First-principles data

When Ni2Pt2GeSi3 [#6] (+1.6% biaxial (001) strain at constant perpendicular cell length) is calculated with optB88-vdW, the density of states within about 0.2 eV of the Fermi level is 0.245 states/eV per atom.